DFT results

r2SCAN run on CrHfN in P4/nmm finished: magnetic moment = 0.00 μB/atom
r2SCAN run on CeGeOSe2 in #11 finished: quadrupole coupling size (O) = 0.464 MHz, highest NQR line (O) = 0.138 MHz
r2SCAN run on YCo2Zn5 in Immm finished: elastic constant (C11) = 118 GPa, elastic constant (C12) = 68.2 GPa, elastic constant (C13) = 71.0 GPa, elastic constant (C22) = 147 GPa, elastic constant (C23) = 58.8 GPa, elastic constant (C33) = 145 GPa
r2SCAN run on ScMgTi in #129 finished: nearest neighbours (Ti–Ti) = 2.91 Å, nearest neighbours (Sc–Ti) = 3.04 Å, nearest neighbours (Mg–Mg) = 3.13 Å
r2SCAN run on FePt3Al in C2/c finished: states at Fermi level with spin-orbit coupling = 0.42 per eV per atom, cohesive energy with spin-orbit coupling = 5.33 eV/atom
r2SCAN run on Zr5Ni2Al in #139 (remark: metallic, and in good metals electrons carry most of the heat) finished: bulk over shear modulus = 2.54, longitudinal sound speed = 5.07 km/s, transverse sound speed = 2.57 km/s, mean sound speed = 2.88 km/s, Debye temperature = 324 K, minimum lattice thermal conductivity = 0.81 W/(m K)
r²SCAN+rVV10 run on BaMgCdCl6 in #163 finished: nearest neighbours (Mg–Cl) = 2.51 Å, nearest neighbours (Cd–Cl) = 2.62 Å, nearest neighbours (Ba–Cl) = 3.07 Å
HSE06 run on CsBa2MoF8 in P2/m finished: sizes of the largest moments within atomic spheres (Mo) = 1.77 μB
r2SCAN run on ScMg3Pd12 in #123 finished: resistivity times mean free path along worst axis = 14.0 ×10⁻¹⁶ Ω m²
r2SCAN run on Ti3PO in #63 finished: nearest neighbours (Ti–O) = 2.02 Å, nearest neighbours (Ti–P) = 2.46 Å
r²SCAN+rVV10 run on gallium(I) tetrachloroaluminate in #52 finished: mean Bader basin volume (Ga) = 23.3 Å³, mean Bader basin volume (Al) = 4.5 Å³, mean Bader basin volume (Cl) = 32.1 Å³
r2SCAN run on ErTi2Ga4 in I4/mmm (remark: metallic, and in good metals electrons carry most of the heat) finished: bulk over shear modulus = 1.62, longitudinal sound speed = 5.08 km/s, transverse sound speed = 2.96 km/s, mean sound speed = 3.28 km/s, Debye temperature = 376 K, minimum lattice thermal conductivity = 0.91 W/(m K)